DFT results

| Compound | Symmetry | System | Functional | Remark | Result | lab value |
|---|---|---|---|---|---|---|
| Nb6AlGa | #38 | - | SevenNet-0 (machine-learned potential) | - | Voigt–Reuss–Hill shear modulus 18.50 GPa; aggregate Young's modulus Y (VRH) 53.46 GPa; ν_VRH 0.445; aggregate compressional wave velocity V_P 4.910 km/s; polycrystalline shear wave velocity 1.551 km/s; Debye temperature (elastic) 202.0 K | - |
| Ga2SbPAs2 | P3m1 | - | LDA | doubtful: it includes the strain energy of another functional's geometry | enthalpy of formation -0.08 eV/atom | - |
| Cr2MoVN4 | #187 | (0001) in-plane biaxial strain of -0.75% | HSE06 | - | calculated band gap E_g 0.00 eV | - |
| Cu3AuSn6 | #166 | same cell size and shape as Pd3AuSn6 | HSEsol | - | calculated band gap E_g 0.00 eV | - |
| Co3PtPd | #160 | ferromagnetic | r2SCAN-L | - | mean density of states in a window of roughly ±0.4 eV centred on E_F 1.017 states/eV per atom; spin polarization P close to the Fermi level -68.48 %; max. atomic spin moment m_s 1.936 μ_B | - |
| C16H8F6O6S2 | P-1 | at 0.5 GPa | r2SCAN+D3(BJ) | doubtful | reciprocal of the direction-averaged inverse hole effective mass 2.533 m0 | - |
| TiFe2Al | #123 | - | LDA+SOC | - | mean density of states in a window of roughly ±0.2 eV centred on E_F 1.247 states/eV per atom; max. atomic spin moment m_s 0.192 μ_B; largest orbital moment magnitude on any atom 0.020 μ_B | - |
| Ga2In4AsSb5 | #25 | - | MACE-MPA-0 (machine-learned potential) | - | compression modulus 44 GPa | - |
| Co3GeTe4 | #121 | spin-restricted | LDA | - | mean density of states in a window of roughly ±0.4 eV centred on E_F 1.124 states/eV per atom | - |
| LiZrPdIn | P4/nmm | - | MACE-MPA-0 (machine-learned potential) | - | elastic stiffness constant C44 30.67 GPa; ν_VRH 0.335; aggregate compressional wave velocity V_P 3.771 km/s; polycrystalline shear wave velocity 1.880 km/s; Debye temperature (elastic) 236.8 K | - |
| HgCuO | #11 | same cell size and shape as InCuO | HSE06 | - | calculated band gap E_g 0.43 eV | - |
| MgCdRh8Zn4Si2 | #139 | +4.5% [001]/[100] shear strain | mTASK | - | mean density of states in a window of roughly ±0.4 eV centred on E_F 0.288 states/eV per atom | - |
| 6H-carborundum | #186 | +1.5% [1-100]/[11-20] shear strain | SCAN | - | E_onset (α = 10 μm⁻¹) 5.037 eV; reflectance R at λ = 589 nm 20.49 %; refractive index at 589 nm 2.654; extinction coefficient k at 589 nm 0.000; refractive index at 193 nm 3.967; extinction coefficient k at 193 nm 1.241 | unstrained SiC (6H, P63mc): refractive index = 2.72 |
| SnNi2SeS2 | #12 | - | r2SCAN+rVV10 | - | average volume per atom 17.4 Å³/atom | - |
| CuAl8 | #139 | (001) in-plane biaxial strain of +1% | mTASK | - | mean density of states in a window of roughly ±0.2 eV centred on E_F 0.278 states/eV per atom | - |
| In4GeSb2Te | I-42m | - | r2SCAN | - | enthalpy of formation -0.24 eV/atom | - |
| Sn2Ge2SeTe3 | #65 | - | r2SCAN | - | a 8.586 Å; unit-cell edge length b 12.26 Å; c 4.295 Å; mass density 6.201 g cm⁻³; mean NN distance 3.006 Å | - |
| In5AlAs2P4 | #1 | (010)-plane biaxial strain: +1%, cell clamped out of plane | HSE06 | - | effective mass of electrons 0.09 m0 | - |
| americium(IV) oxide (AmO2) | #225 | - | WC | doubtful | calculated band gap E_g 0.00 eV | - |
| Ag4Al3GaTe8 | #8 | - | AM05 | - | mean density of states in a window of roughly ±0.4 eV centred on E_F 0.095 states/eV per atom | - |
| Ga5B3N7P | #156 | - | rVV10 | - | mean density of states in a window of roughly ±0.4 eV centred on E_F 0.123 states/eV per atom | - |
| UPdPt4 | F-43m | - | r2SCAN | - | average volume per atom 17.2 Å³/atom | - |
| Mg2SnSiN4 | I-42m | at 1.5 GPa | HSE06 | - | ΔV/V -0.869 % | - |
| Ta4TiNbFe2 | P4/mmm | - | PBEsol | doubtful | magnetocrystalline anisotropy K per atom (K > 0 for an easy axis) -0.040 meV/atom; magnetocrystalline anisotropy energy density (positive for an easy axis) -0.411 MJ/m³ | - |